[HSE06-D3(BJ)//r2SCAN+rVV10 with a CCSD(T) cluster correction] α-cristobalite SiO2(101) with 4.9 single silanols per nm², reaction O-SiI3* + H2O → O-SiI2(OH)* + HI (co-reactant's ligand exchange; following O-H* + SiI4 → O-SiI3* + HI; the grafted Si is bonded to one O of the surface), 1.63 nm² cell (remark: not checked against measurements): reactant Ead (negative for exothermic adsorption) = -0.72 eV, E(separated products) − E(separated reactants) = -0.41 eV, energy of reaction with all products still adsorbed, relative to the isolated reactants = -0.92 eV, desorption energy of the gaseous byproduct = 0.50 eV